formula; symmetry; system; method; result
SrAl2TeO6; No. 15; T/K = 300; r²SCAN; "upper cut-off frequency enclosing 50% of the integrated spectral thermal conductivity κ(ω) for 100 nm grains 72 cm^-1; upper cut-off frequency enclosing 90% of the integrated spectral thermal conductivity κ(ω) for 100 nm grains 276 cm^-1"
VS; No. 63; -; r²SCAN; "mean linear expansion coefficient α at 1000 K 11.4 ppm/K; mean linear expansion coefficient α at 1300 K 11.5 ppm/K"